La$_{3}$Mg$_{2}$Ga$_{4}$ (space group C2/m, monoclinic) / r2SCAN meta-GGA / real part ε$_{1}$ of the complex permittivity for 633 nm light: 4.2 / imaginary relative permittivity (2nk) at 633 nm: 22